DFT results

corundum-type Ta2Mg4O9 by MS2 => formation energy from the elements -2.90 eV atom⁻¹
chalcopyrite silver indium telluride by r2SCAN => formation energy from the elements -0.37 eV atom⁻¹; vs experiment: formation enthalpy -123 kJ/mol, or -0.3187 eV/atom
half-Heusler TiNiSn [F-43m] by vdW-DF2 => formation energy from the elements -0.41 eV atom⁻¹
ZnMoO4 [P-1] by HSE06+D3 (remark: D3 may have made this false) => formation energy from the elements -1.79 eV atom⁻¹; vs experiment: formation enthalpy -1139.7 kJ/mol